DFT results

We ran r2SCAN+U+rVV10 on CoBr2 (space group P-3m1) and found that its 3d-projected electron count per Co site in the occupied bands is 7.3, its band center ε_3d − E_VBM of occupied Co states is -3.37 eV, its 4p-projected electron count per Br site in the occupied bands is 5.5 and its band center ε_4p − E_VBM of occupied Br states is -2.04 eV.
We ran r2SCAN meta-GGA on orthorhombic HoNiAl4 (space group Cmcm, #63) and found that its 5d-projected electron count per Ho site in the occupied bands is 2.4, its centroid of the occupied Ho 5d PDOS (E_F = 0) is -2.60 eV, its 3d-projected electron count per Ni site in the occupied bands is 8.9, its centroid of the occupied Ni 3d PDOS (E_F = 0) is -2.63 eV, its 3p-projected electron count per Al site in the occupied bands is 2.2 and its centroid of the occupied Al 3p PDOS (E_F = 0) is -3.58 eV.